{"formula": "Sc4CoRh2", "sg": "R-3m", "xc": "r2SCAN", "electrons per atom (filled shells, Sc 3d)": 1.8, "band centre from the Fermi level (filled shells, Sc 3d) [eV]": -1.86, "electrons per atom (filled shells, Co 3d)": 7.9, "band centre from the Fermi level (filled shells, Co 3d) [eV]": -1.57, "electrons per atom (filled shells, Rh 4d)": 8.5, "band centre from the Fermi level (filled shells, Rh 4d) [eV]": -2.77}
{"formula": "Sr2InRuO6", "sg": "#225", "xc": "r2SCAN", "electrons per atom (filled shells, O 2p)": 5.1, "band centre from the valence band top (filled shells, O 2p) [eV]": -2.81}
{"formula": "Rb2LiIrH6", "sg": "#164", "xc": "r2SCAN", "electrons per atom (filled shells, Rb 4p)": 6.0, "band centre from the valence band top (filled shells, Rb 4p) [eV]": -10.16, "electrons per atom (filled shells, Ir 5d)": 8.2, "band centre from the valence band top (filled shells, Ir 5d) [eV]": -1.08, "electrons per atom (filled shells, H 1s)": 1.3, "band centre from the valence band top (filled shells, H 1s) [eV]": -2.28}
{"formula": "CuCoMnO4", "sg": "#91", "xc": "r2SCAN+U", "electrons per atom (filled shells, Cu 3d)": 9.6, "band centre from the valence band top (filled shells, Cu 3d) [eV]": -1.44, "electrons per atom (filled shells, Co 3d)": 7.2, "band centre from the valence band top (filled shells, Co 3d) [eV]": -3.07, "electrons per atom (filled shells, Mn 3d)": 4.8, "band centre from the valence band top (filled shells, Mn 3d) [eV]": -5.10}
{"formula": "C18H20N2NiO4", "sg": "P-1", "xc": "r2SCAN+rVV10", "electrons per atom (filled shells, N 2p)": 3.2, "band centre from the valence band top (filled shells, N 2p) [eV]": -6.60, "electrons per atom (filled shells, H 1s)": 0.6, "band centre from the valence band top (filled shells, H 1s) [eV]": -6.10, "electrons per atom (filled shells, Ni 3d)": 8.5, "band centre from the valence band top (filled shells, Ni 3d) [eV]": -1.56}
{"formula": "Rb2YPaSe4", "sg": "#10", "xc": "r2SCAN+rVV10", "electrons per atom (filled shells, Se 4p)": 4.8, "band centre from the Fermi level (filled shells, Se 4p) [eV]": -3.86}
{"formula": "Ta2VC2", "sg": "#166", "xc": "r2SCAN", "electrons per atom (filled shells, Ta 5d)": 3.8, "band centre from the Fermi level (filled shells, Ta 5d) [eV]": -3.56, "electrons per atom (filled shells, V 3d)": 3.8, "band centre from the Fermi level (filled shells, V 3d) [eV]": -3.60, "electrons per atom (filled shells, C 2p)": 3.3, "band centre from the Fermi level (filled shells, C 2p) [eV]": -4.99}
{"formula": "La2EuS4", "sg": "I-42d", "xc": "r2SCAN", "electrons per atom (filled shells, La 5d)": 1.7, "electrons per atom (filled shells, La 4f)": 0.2, "band centre from the valence band top (filled shells, La 4f) [eV]": -3.15, "electrons per atom (filled shells, Eu 5d)": 1.4, "electrons per atom (filled shells, Eu 4f)": 6.9, "band centre from the valence band top (filled shells, Eu 4f) [eV]": -0.11}
{"formula": "Ba3InN", "sg": "#12", "xc": "r2SCAN+rVV10", "electrons per atom (filled shells, N 2p)": 4.7, "band centre from the Fermi level (filled shells, N 2p) [eV]": -1.75}
{"formula": "Rb2SrMnI6", "sg": "#148", "xc": "r2SCAN+U+rVV10", "electrons per atom (filled shells, Rb 4p)": 6.0, "band centre from the valence band top (filled shells, Rb 4p) [eV]": -9.92, "electrons per atom (filled shells, Mn 3d)": 5.3, "band centre from the valence band top (filled shells, Mn 3d) [eV]": -3.58, "electrons per atom (filled shells, I 5p)": 5.7, "band centre from the valence band top (filled shells, I 5p) [eV]": -1.14}
{"formula": "CoSn2V3(PO4)6", "sg": "#1", "xc": "r2SCAN+U", "electrons per atom (filled shells, V 3d)": 2.9, "band centre from the valence band top (filled shells, V 3d) [eV]": -3.92, "electrons per atom (filled shells, P 3p)": 1.0, "band centre from the valence band top (filled shells, P 3p) [eV]": -6.27, "electrons per atom (filled shells, O 2p)": 5.0, "band centre from the valence band top (filled shells, O 2p) [eV]": -4.10}
{"formula": "La8AsP3Se4", "sg": "R-3m", "xc": "r2SCAN+rVV10", "electrons per atom (filled shells, La 5d)": 2.0, "electrons per atom (filled shells, La 4f)": 0.2, "band centre from the Fermi level (filled shells, La 4f) [eV]": -2.39, "electrons per atom (filled shells, As 4s)": 1.4, "band centre from the Fermi level (filled shells, As 4s) [eV]": -10.54, "electrons per atom (filled shells, As 4p)": 3.7}
{"formula": "RhPS", "sg": "#198", "xc": "r2SCAN", "electrons per atom (filled shells, Rh 4d)": 8.1, "band centre from the valence band top (filled shells, Rh 4d) [eV]": -2.66, "electrons per atom (filled shells, P 3p)": 3.3, "band centre from the valence band top (filled shells, P 3p) [eV]": -3.68, "electrons per atom (filled shells, S 3p)": 4.4, "band centre from the valence band top (filled shells, S 3p) [eV]": -4.18}
{"formula": "Sc14HfIn", "sg": "#123", "xc": "r2SCAN", "electrons per atom (filled shells, In 5p)": 3.0, "band centre from the Fermi level (filled shells, In 5p) [eV]": -1.94}
{"formula": "CoNi6Rh", "sg": "#123", "xc": "r2SCAN", "electrons per atom (filled shells, Co 3d)": 7.7, "band centre from the Fermi level (filled shells, Co 3d) [eV]": -3.05, "electrons per atom (filled shells, Ni 3d)": 8.8, "band centre from the Fermi level (filled shells, Ni 3d) [eV]": -2.43, "electrons per atom (filled shells, Rh 4d)": 8.4, "band centre from the Fermi level (filled shells, Rh 4d) [eV]": -3.07}
{"formula": "Fe6Al2B", "sg": "#225", "xc": "r2SCAN", "electrons per atom (filled shells, Fe 3d)": 6.8, "band centre from the Fermi level (filled shells, Fe 3d) [eV]": -3.02, "electrons per atom (filled shells, Al 3p)": 2.6, "band centre from the Fermi level (filled shells, Al 3p) [eV]": -3.91, "electrons per atom (filled shells, B 2p)": 2.8, "band centre from the Fermi level (filled shells, B 2p) [eV]": -4.63}
{"formula": "NH4VBP2O8(OH)", "sg": "#14", "xc": "r2SCAN+U", "electrons per atom (filled shells, N 2p)": 4.2, "band centre from the valence band top (filled shells, N 2p) [eV]": -8.66, "electrons per atom (filled shells, H 1s)": 0.4, "band centre from the valence band top (filled shells, H 1s) [eV]": -8.76, "electrons per atom (filled shells, V 3d)": 3.1, "band centre from the valence band top (filled shells, V 3d) [eV]": -2.22}
{"formula": "Rb4Ce3PrS8", "sg": "#166", "xc": "r2SCAN+rVV10", "electrons per atom (filled shells, S 3p)": 4.9, "band centre from the valence band top (filled shells, S 3p) [eV]": -3.01}
{"formula": "ScFeGa5", "sg": "#123", "xc": "r2SCAN", "electrons per atom (filled shells, Ga 4p)": 2.1, "band centre from the Fermi level (filled shells, Ga 4p) [eV]": -3.90}
{"formula": "Ti3Fe2Cu", "sg": "#123", "xc": "r2SCAN", "electrons per atom (filled shells, Ti 3d)": 2.9, "band centre from the Fermi level (filled shells, Ti 3d) [eV]": -1.97, "electrons per atom (filled shells, Fe 3d)": 6.9, "band centre from the Fermi level (filled shells, Fe 3d) [eV]": -1.96, "electrons per atom (filled shells, Cu 3d)": 9.6, "band centre from the Fermi level (filled shells, Cu 3d) [eV]": -3.50}
{"formula": "TaNbO4", "sg": "P2/c", "xc": "r2SCAN", "electrons per atom (filled shells, Ta 5d)": 2.4, "band centre from the Fermi level (filled shells, Ta 5d) [eV]": -7.14, "electrons per atom (filled shells, Nb 4d)": 3.2, "band centre from the Fermi level (filled shells, Nb 4d) [eV]": -3.66, "electrons per atom (filled shells, O 2p)": 4.9, "band centre from the Fermi level (filled shells, O 2p) [eV]": -6.02}
{"formula": "Y3Ga5HfO14", "sg": "#150", "xc": "r2SCAN", "electrons per atom (filled shells, Hf 5d)": 1.7, "band centre from the valence band top (filled shells, Hf 5d) [eV]": -2.94, "electrons per atom (filled shells, O 2p)": 5.0, "band centre from the valence band top (filled shells, O 2p) [eV]": -1.83}
{"formula": "SrPd2Zn3", "sg": "#63", "xc": "r2SCAN", "electrons per atom (filled shells, Pd 4d)": 9.6, "band centre from the Fermi level (filled shells, Pd 4d) [eV]": -3.24, "electrons per atom (filled shells, Zn 3d)": 10, "band centre from the Fermi level (filled shells, Zn 3d) [eV]": -7.41}
{"formula": "TiNi5Al2", "sg": "#139", "xc": "r2SCAN", "electrons per atom (filled shells, Ti 3d)": 2.9, "band centre from the Fermi level (filled shells, Ti 3d) [eV]": -2.76, "electrons per atom (filled shells, Ni 3d)": 8.9, "band centre from the Fermi level (filled shells, Ni 3d) [eV]": -2.34, "electrons per atom (filled shells, Al 3p)": 2.5, "band centre from the Fermi level (filled shells, Al 3p) [eV]": -4.64}
{"formula": "Ti3TaRh4", "sg": "#51", "xc": "r2SCAN", "electrons per atom (filled shells, Ti 3d)": 2.8, "band centre from the Fermi level (filled shells, Ti 3d) [eV]": -2.40, "electrons per atom (filled shells, Ta 5d)": 3.9, "band centre from the Fermi level (filled shells, Ta 5d) [eV]": -3.03, "electrons per atom (filled shells, Rh 4d)": 8.3, "band centre from the Fermi level (filled shells, Rh 4d) [eV]": -3.37}
{"formula": "C6H6BIO2", "sg": "#2", "xc": "r2SCAN+rVV10", "electrons per atom (filled shells, C 2p)": 2.9, "band centre from the valence band top (filled shells, C 2p) [eV]": -4.34, "electrons per atom (filled shells, H 1s)": 0.6, "band centre from the valence band top (filled shells, H 1s) [eV]": -6.07, "electrons per atom (filled shells, B 2p)": 1.3, "band centre from the valence band top (filled shells, B 2p) [eV]": -5.48}
{"formula": "FrAuSn2", "sg": "#63", "xc": "r2SCAN", "electrons per atom (filled shells, Au 5d)": 9.6, "band centre from the Fermi level (filled shells, Au 5d) [eV]": -5.02, "electrons per atom (filled shells, Sn 5s)": 1.7, "band centre from the Fermi level (filled shells, Sn 5s) [eV]": -6.91, "electrons per atom (filled shells, Sn 5p)": 2.8, "band centre from the Fermi level (filled shells, Sn 5p) [eV]": -2.67}
{"formula": "Ba2LaHfO6", "sg": "C2/m", "xc": "r2SCAN", "electrons per atom (filled shells, Hf 5d)": 1.8, "band centre from the Fermi level (filled shells, Hf 5d) [eV]": -2.37, "electrons per atom (filled shells, O 2p)": 5.0, "band centre from the Fermi level (filled shells, O 2p) [eV]": -1.38}
{"formula": "CaPt2Al3", "sg": "#12", "xc": "r2SCAN", "electrons per atom (filled shells, Pt 5d)": 9.1, "band centre from the Fermi level (filled shells, Pt 5d) [eV]": -3.99, "electrons per atom (filled shells, Al 3p)": 2.3, "band centre from the Fermi level (filled shells, Al 3p) [eV]": -3.66}
{"formula": "Sr(BF4)3", "sg": "P63/m", "xc": "r2SCAN", "electrons per atom (filled shells, B 2p)": 0.8, "band centre from the Fermi level (filled shells, B 2p) [eV]": -4.28, "electrons per atom (filled shells, F 2p)": 5.5, "band centre from the Fermi level (filled shells, F 2p) [eV]": -2.04}
{"formula": "Y2TeS2", "sg": "#164", "xc": "r2SCAN+rVV10", "electrons per atom (filled shells, Y 4d)": 1.8, "electrons per atom (filled shells, Te 5s)": 1.7, "band centre from the valence band top (filled shells, Te 5s) [eV]": -10.34, "electrons per atom (filled shells, Te 5p)": 4.7, "band centre from the valence band top (filled shells, Te 5p) [eV]": -1.82, "electrons per atom (filled shells, S 3p)": 4.7}
{"formula": "Cs5CoO2Te", "sg": "#123", "xc": "r2SCAN+rVV10", "electrons per atom (filled shells, Te 5s)": 1.8, "band centre from the valence band top (filled shells, Te 5s) [eV]": -10.62, "electrons per atom (filled shells, Te 5p)": 5.3, "band centre from the valence band top (filled shells, Te 5p) [eV]": -2.13}